DFT results

bond scission in Si<sub>3</sub>H<sub>8</sub>* to give SiH<sub>3</sub>SiH<sub>2</sub>* and SiH<sub>3</sub>* on Si-terminated Mo<sub>3</sub>Si(110) with a pre-existing I adlayer of 5.9 atoms per nm², 1.35 nm² cell by RPBE//rev-vdW-DF2 (remark: an adsorbed state may be short-lived; the layer rearranges into a higher form than its reference, and a lower one may exist; no saddle, and the path may rise further) -> highest energy on the proposed pathway, referenced to products adsorbed on separate slabs 1.19 eV
Ti diffusing along the Σ7 (321) grain boundary with symmetric tilt about [-111] in face-centred cubic Ir by r2SCAN meta-GGA (remark: this method missed its lab check) -> Arrhenius activation energy for diffusion along [-111], including any point-defect formation term 2.74 eV, Arrhenius activation energy for diffusion along [1-45], including any point-defect formation term 2.87 eV, activation energy difference relative to bulk diffusion, along the easiest direction -1.70 eV, difference between grain-boundary and bulk activation energies plus segregation energy (lowest-barrier direction) -1.72 eV
tantalum nitride (P-6m2), decohesion at a (10-10) layer of boron atoms substituting for nitrogen, WC-type structure, 2.95 B per nm² or 1 per 4 primitive cells of the plane, neutral cell, cut between atomic planes 1.70 Å apart, with N outermost on one side and Ta on the other by r2SCAN meta-GGA (remark: r2SCAN probably overstates the clean faces' magnetism; the guest affects this cut only indirectly) -> tensile stress across the cleavage plane when rigidly opened by 0.25 Å 41.5 GPa, tensile stress across the cleavage plane when rigidly opened by 0.45 Å 51.4 GPa, tensile stress across the cleavage plane when rigidly opened by 0.52 Å 52.0 GPa, tensile stress across the cleavage plane when rigidly opened by 0.65 Å 50.7 GPa, tensile stress across the cleavage plane when rigidly opened by 0.9 Å 43.0 GPa, tensile stress across the cleavage plane when rigidly opened by 1.4 Å 15.5 GPa
a CuInP2S6-type monolayer of AgBiP2S6, relaxed from a polar start, dipole pointing up by HSE06 on r2SCAN+rVV10 geometries (remark: not checked against measurements; it has no polar well) -> step in the planar-averaged electrostatic potential, upper vacuum minus lower 0.023 V
c-silicon, defect pair of an As substitutional and an As substitutional, net spin 1 μB at charge +1 and 0 μB at charge 0 by DD-r2SCAN (remark: it has rearranged away from the named sites; the pair isn't bound at some charges) -> mass-weighted atomic displacement between the relaxed +1 and 0 charge states 7.67 amu^½ Å, maximum ionic displacement between the +1 and 0 charge states 0.83 Å
In-Ga-Zn oxide (amorphous, 2:1:3 metal atomic ratio), In atom (with a share of the trapped electrons; neighbours O at 2.12, 2.18 and 2.23 Å; nearest metal In at 3.05 Å; 3.04 Å from the defect) at an O vacancy holding one H (charge -1; as H on metal; the missing O was bonded to 2 In and 2 Zn; nearest metals Zn at 1.8 Å, Zn at 1.9 Å, In at 2.4 Å, In at 3.1 Å and Zn at 3.5 Å) by r2SCAN ΔSCF (remark: not checked against measurements; a learned potential made the glass; the structure isn't a minimum in HSE06; it may ionize in a larger cell; metals trap two of the electrons, and in HSE06 such forms are almost never as stable as charge +1; without the cell's charged background, about 0.2 eV higher per unit of positive charge) -> core-electron binding energy shift ΔCEBE of In 3d from the In mean in the defect-free film -0.42 eV
diamond-cubic germanium, defect pair of a Ga substitutional and interstitial Li, at the measured lattice, charge 0, C3v symmetry, atom: the defect's Li, with 1 Ga and 9 Ge as neighbours by r2SCAN meta-GGA -> Einstein wavenumber ν̃_E in the stiffest direction with the remaining atoms held fixed 360 1/cm, ν̃_E (intermediate-stiffness axis, all other atoms fixed) 346 1/cm, ν̃_E (softest axis, all other atoms fixed) 342 1/cm
formation of MoCl<sub>5</sub>(g) from 1/2 Mo<sub>2</sub>Cl<sub>10</sub>(s), molecular crystal, space group P21/c, 4 formula units per primitive cell by rev-vdW-DF2 (remark: this method missed its lab check on differences between like compounds; the crystal's electronic state is unsure) -> zero-point energy change on sublimation -2.2 kJ mol⁻¹